Calculated properties

Formula  Symmetry  System  Method  Remark  Substitution energy [eV]
cubic Ta3Sb  No. 223  substitutional silicon on the antimony site (SiSb), 1 out of 8  PET-OMAD-S (machine-learned potential)  -  -0.66
orthorhombic Th3Tl5  No. 63  substitutional tin on the thallium site (SnTl) (site 2 of 3), 1 out of 20  r2SCAN  -  -0.53
orthorhombic W2MoVS8  No. 25  substitutional aluminum on the tungsten site (Al_W) (site 2 of 2), 1 out of 4  PET-OMat-S (machine-learned potential)  doubtful: it includes the strain energy of another functional's geometry  2.15
rhombohedral CdGeO3  No. 167  substitutional antimony on the germanium site (SbGe), 1 out of 8  r2SCAN  -  1.68
La3AlC  Pm-3m  Sn substituting for Al, 1 in 8  revPBE+D3(BJ)  doubtful: it includes the strain energy of another functional's geometry  -1.91
triclinic Bi3Sb3Se4Te5  No. 1  substitutional chlorine on the selenium site (ClSe) (site 3 of 4), 1 out of 8  SevenNet-0+D3(BJ) (machine-learned potential)  -  -0.79
trigonal Ga5AlN3P3  No. 156  substitutional carbon on the nitrogen site (CN) (next to 4 Ga), 1 out of 12  PBE+D3(BJ)  doubtful: it includes the strain energy of another functional's geometry  1.23
MoSeTe  P-6m2  Cr substituting for Mo (next to 6 Se), 1 in 8  SevenNet-l3i5 (machine-learned potential)  doubtful: it includes the strain energy of another functional's geometry  0.79
thortveitite-type Sc2Si2O7  -  substitutional indium on the scandium site (InSc), 1 out of 6  PET-OMat-S (machine-learned potential)  -  5.09
monoclinic B6P5As  No. 8  substitutional silicon on the phosphorus site (SiP) (site 4 of 5), 1 out of 15  PET-OMat-S (machine-learned potential)  -  1.36
cubic Li2AgSn  No. 216  substitutional gold on the silver site (AuAg), 1 out of 8  PW91  doubtful: it includes the strain energy of another functional's geometry  -0.57
corundum-type In2O3  No. 167  substitutional zirconium on the indium site (ZrIn), 1 out of 12  PBEsol  -  -4.29
triclinic Ca2Be4As3P  No. 1  substitutional tellurium on the arsenic site (TeAs) (site 2 of 3), 1 out of 15  PBE  doubtful  0.97
monoclinic MoAl5  No. 15  substitutional lead on the aluminum site (PbAl) (next to 10 Al and 2 Mo), 1 out of 30  PBE  -  2.51
trigonal InGa3S4  No. 156  substitutional bromine on the sulfur site (BrS) (site 3 of 4), 1 out of 16  r²SCAN+D3(BJ)  -  0.99
rhombohedral InBNSb  No. 160  substitutional oxygen on the nitrogen site (ON), 1 out of 7  PBEsol  -  -1.56